Simulation summary

Task: estimate the rev-vdW-DF2//r²SCAN+rVV10 result for the reaction N-H* + B(OMe)3 → N-B(OMe)2* + MeOH (first ligand exchange) on β-Si3N4(0001) slab with 6.0 NH2 and 6.0 NH surface sites per nm² (computational cell spanning 1.50 nm^2) (remark: r2SCAN+rVV10 missed its lab check on barriers).
Answer: activation barrier (from the adsorbed state) 1.13 eV, transition-state energy (relative to the separated reactants) 0.62 eV, reverse barrier (from the adsorbed products) 0.83 eV and overall barrier (largest rise from any state to a later one, desorption included) 1.13 eV

Q: What does HSE06-D3(BJ)//r²SCAN+rVV10 with a CCSD(T) cluster correction give for the etch step (*O)3SiF + HF(g) + H2O(g) → (*O)2SiF2 + *OH + H2O(g) (HF breaking the Si-O back bond, with H2O as the proton's relay; biaxially strained by -2%) on α-cristobalite SiO2(101) with 4.9 single silanols per nm² (1.57 nm² cell) (remark: r2SCAN+rVV10 missed its lab check on barriers)?
A: The activation barrier (from the adsorbed state) is 1.53 eV, the transition-state energy (relative to the separated reactants) is 0.38 eV and the reverse barrier (from the adsorbed products) is 0.71 eV.

Q: What does HSE06-D3(BJ)//r²SCAN+rVV10 give for the reaction H2Se(g) → SeH* + H* (dissociative adsorption) at the two atoms of one dimer (bare Ge and bare Ge) on clean Ge(001) 2×1 (2.56 nm² simulation cell) (remark: r2SCAN+rVV10 missed its lab check on barriers)?
A: The activation barrier (from the adsorbed state) is 0.26 eV, the transition-state energy (relative to the separated reactants) is -0.69 eV and the reverse barrier is 1.29 eV.